compound & symmetry & system & method & remark & result \\
\hline
fluorinated m-HfO2(-111) slab with 18.3 F atoms per nm² of surface & - & C atom (bonded to 3 H and C; one of 2 alike) of intact adsorbed iPrOH, surface coverage 0.76 nm⁻² & HSE06 ΔSCF on r2SCAN+rVV10 geometries & its lab check passed, but had no case like this; the surface is metastable, as it has a lower form; a bond of the surface opens & C 1s core-electron binding energy (CEBE) from the adsorbate-free substrate's vacuum level on a scale anchored to one measured line 291.08 eV \\
gold & Fm-3m & freestanding 0.48 nm (111) film, conduction along [10-1] at 300 K, 2 atomic planes thick & PBEsol + non-self-consistent spin-orbit coupling on rescaled r2SCAN geometries & not checked against measurements & width-normalized ballistic conductance at ΔEF = -0.2 eV 5.72 G₀/nm; width-normalized ballistic conductance at ΔEF = -0.1 eV 6.07 G₀/nm; width-normalized ballistic conductance at ΔEF = +0.1 eV 6.31 G₀/nm; width-normalized ballistic conductance at ΔEF = +0.2 eV 6.13 G₀/nm \\
Si-C bond-breaking step in wet etching of low-k SiCOH (modeled by the Si(OH)3-CH3 cluster) by HF in water & - & 1 M etchant, 3 more waters treated explicitly, associative channel & ωB97M-V/C-PCM//B3LYP-D4 & this method missed its lab check & Gibbs free energy of association of the separated reactants into the reactant complex at 25 °C 18.7 kJ/mol; ΔG‡(TS1) vs. separated reactants (Si–F formation + H transfer, 25 °C) 77.7 kJ/mol; ΔGIM relative to the sum of the isolated reactants (adduct intermediate, T = 25 °C) 70.7 kJ/mol; TS2 free energy relative to the reactants at infinite separation (Si-C breaking, transfer of 2 H, T = 25 °C) 165.1 kJ/mol; ΔG of the product complex vs. separated reactants (25 °C) -89.1 kJ/mol \\
adsorbate-free hexagonal La2O3(0001) & - & surface O atom (bonded to 4 La; 0.8 Å below the adsorbate-free surface's top heavy atom; one of 3 alike) beside the adsorbed product of the step HfCl4 → HfCl3* + Cl*, surface coverage 0.83 nm⁻² & r2SCAN ΔSCF on r2SCAN+rVV10 geometries & its lab check passed, but had no case like this; the substrate's O line converged slowly; the product may have lower forms & O 1s initial-state shift vs. the substrate line -0.23 eV \\
CsCl-type RuAl Σ3 (111)[1-10] symmetric tilt boundary with Ti replacing Ru & - & with 1.62 solute atoms per square nanometre & r²SCAN & not checked against measurements & segregation energy from the same sort of site in bulk RuAl (negative if bound) at the most stable site -0.67 eV \\
amorphous Al2O3 on amorphous SiO2 & - & interstitial H (charge -1; 1.5 Å into the amorphous Al2O3 from the interface; nearest its centre are H at 0.0 Å, Al at 1.7 Å and Al at 1.9 Å) in a stack & PBEsol on HSE06 geometries & atoms' shifts narrowly missed their lab check; one small model of the interface & defect-induced initial-state Si 2p core-level shift for one atom 3.1 Å from the defect center -0.60 eV; defect-induced initial-state O 1s core-level shift for one atom 3.1 Å from the defect center -0.46 eV; defect-induced initial-state Al 2p core-level shift for one atom 3.2 Å from the defect center -0.42 eV; defect-induced initial-state O 1s core-level shift for one atom 3.2 Å from the defect center -0.44 eV \\
formation of H* and N* from NH* on the Si-terminated PtSi(011) slab (bulk lattice parameters b < a < c) & - & - & rev-vdW-DF2 & not checked against measurements; the surface itself rearranges & reaction energy at infinite separation of the adsorbed species 0.66 eV \\
transformation of SiF3(GeH3) plus H2O into SiF3(OH) plus GeH4 under aqueous conditions & - & in pure water, 1 M undissociated molecules, continuum solvation only & r2SCAN-D4/SMD//B3LYP-D4 & checked against only a few measurements & ΔG_rxn at 25 °C -103.5 kJ/mol \\
SiHI2* dissociation into SiHI* and I* on the Si-terminated C49-TiSi2(021) surface (a < c < b) & - & - & harmonic transition-state theory on optB88-vdW//rev-vdW-DF2 & the same calculation in rev-vdW-DF2 missed its lab check on barriers; the surface itself rearranges; the saddle has no imaginary mode on a rigid slab & decadic logarithm of the forward rate coefficient in s⁻¹ at 200 °C 12.2; decadic logarithm of the forward rate coefficient in s⁻¹ at 300 °C 12.2; decadic logarithm of the forward rate coefficient in s⁻¹ at 400 °C 12.3 \\
bare W(100) slab & - & one impact of a neutral 8 eV He atom, incident along the normal, on a line that passes 1.19 Å from W at the top and 1.11 Å from W 1.5 Å below the top, slab at 0 K & r2SCAN molecular dynamics & one trajectory, not a mean & final kinetic energy of the remaining atoms after 127 fs 0.18 eV; net potential energy gained by the end of the 127 fs simulation 0.24 eV; cumulative energy removed by heat-bath damping at the end of the run (t = 127 fs) 0.05 eV \\
reaction Al(CH2CHCH2)(N(CH3)2)2* → Al(CH2CHCH2)(N(CH3)2)* + N(CH3)2* on Al/Ir-terminated IrAl(110) & - & - & harmonic transition-state theory on RPBE//rev-vdW-DF2 & - & decadic logarithm of the forward rate coefficient in s⁻¹ at 200 °C 4.6; decadic logarithm of the forward rate coefficient in s⁻¹ at 300 °C 6.2; decadic logarithm of the forward rate coefficient in s⁻¹ at 400 °C 7.3; lg(k_rev/s⁻¹) at 300 °C, site-normalised, unit coverages 7.9; log₁₀ of the surface reaction probability per collision from the gas phase at 300 °C -3.6 \\
palladium silicide & P-62m & freestanding 1.12 nm (10-10) film, 14 atomic layers thick, terminated on each side by Pd 0.34 Å above the next Si plane before relaxation, current in the [1-210] direction at 300 K & RPBE on rescaled r2SCAN geometries & not checked against measurements & ballistic Landauer conductance per width 4.80 G₀/nm; Sharvin conductance per unit area 0.327 ×10¹⁵ S/m²; conductance per unit cross section relative to bulk in the ballistic limit 0.911; conductivity relative to bulk at the same constant relaxation time 0.616 \\
AlMe2Cl adsorbed on bare Si0.5Ge0.5(100), with buckled dimers (p(2×2)) & - & adsorbed as the whole molecule, 0.82 per square nanometre & HSE06-D3//r2SCAN+rVV10 & the same calculation in r2SCAN+rVV10 missed its lab check; one random arrangement of the alloy; counts from the monomer, though the vapour can be largely dimers; at best metastable, as a reacted form is lower in r2SCAN+rVV10 & energy of adsorption, negative when adsorption is favorable -1.96 eV \\
hcp Ru(0001)/3.5 O atoms per nm²/hcp Ru(0001) junction & - & stacking from bottom to top, close-packed rows parallel & PBEsol + Landauer transport & the same calculation in r2SCAN missed its lab check on sharp joins of pure metals; an idealized interface & area-normalized resistance 0.198 fΩ m²; mean electron reflectance 25.1 %; G/A (Landauer) 1.266 ×10¹⁵ S/m² \\
Cl interstitial defect in amorphous InGaZnO4, cooling rate = 270 K/ps & - & where at charge -1 it settles as chloride, Cl forming a 2.36 Å bond to Zn and a 2.70 Å bond to In, Fermi level at the bottom of the conduction band, ½Cl2 as the reference state & HSE06 & a learned potential made the glass; not checked against measurements; one site in one model; includes a lasting rearrangement of the glass & energy required to form the defect in charge state -1 -0.75 eV \\
gas-phase dissociative ionization e⁻ + V(OiPr) → V + OiPr⁺ (rearranged) + 2 e⁻ & - & - & r2SCAN-D4//ωB97X-D3(BJ) & not checked against measurements; a ground state's spin is unsure & thermodynamic energy threshold E_thr at 0 K 10.13 eV \\